Computed values

| Crystal | Space group | Case | Functional | Remark | Result |
|---|---|---|---|---|---|
| tetragonal InRuZr2 | P4/mmm, no. 123 | P = 4 GPa | r2SCAN meta-GGA | without LO-TO splitting | maximum zone-center phonon frequency (no LO-TO splitting) 217 cm^-1 |
| hexagonal Pd5Ru | P-62m, no. 189 | [11-20] axis strained by +3%, remaining dimensions unchanged | r2SCAN+rVV10 | - | electronic density of states near the Fermi level (within about 0.2 eV) 1.884 states/eV per atom; total energy per atom referenced to zero strain 11.64 meV/atom; uniaxial normal stress (compression negative) 8.148 GPa |